* Pb2CdSeS2 (space group C2/c): HISS (remark: doubtful: it includes the strain energy of another functional's geometry) energy of mixing from Pb2CdS3 and Pb2CdSe3 in the Immm structure 2.152 meV/atom